DFT results

PPd$_{6}$Te$_{2}$ [I4mm]
functional: HSE12
calculated band gap: 0.00 eV